Simulation summary

crystal & case & theory & remark & result \\
\hline
SrSnO$_3$ in its perovskite form & (111) film at +2% biaxial strain, space group P21/c, pseudocubic axes a ≤ b ≤ c & r2SCAN+rVV10 & not checked against measurements & a 4.070 Å; unit-cell edge length b 4.070 Å; unit-cell dimension c 4.076 Å; unit-cell volume per formula unit (V/Z) 67.47 Å³; ⟨B–X–B⟩ angle (B = octahedral cation, X = bridging anion) 158.0 degrees; largest cell-angle deviation Δθ$_{max}$ from 90° 1.4 degrees \\
polar orthorhombic (Pca21) ZrO2 with Sc on 6.25% of the cation sites and Mo on 3.12% of the cation sites & stress-free, one quasi-random Zr29Sc2MoO64 cell & r2SCAN+rVV10 & not checked against measurements & lattice constant a 5.268 Å; cell parameter b 5.049 Å; cell length c 5.076 Å \\
zinc blende AlN with Mg on 4.17% of the cation sites and Hf on 4.17% of the cation sites & stress-free, one quasi-random Al44Mg2Hf2N48 cell & DFT-LDA & not checked against measurements & lattice constant a 4.378 Å \\
rock-salt GaN with 18.8% Zr substitution and 6.25% compensating cation vacancies (both per cation site) & stress-free, one quasi-random Ga36Zr9N48 cell & DFT-LDA & not checked against measurements & lattice constant a 4.288 Å \\